compound, symmetry, functional, formation enthalpy [eV per atom]
thenardite-type cadmium orthosilicate, -, HSEsol, -1.97
Tl2SnS3, C2/m, MS2, -0.40
tetragonal CsPb2Br5, I4/mcm, BLYP, -1.22
Na2SrGeS4, R3c, vdW-DF2, -1.33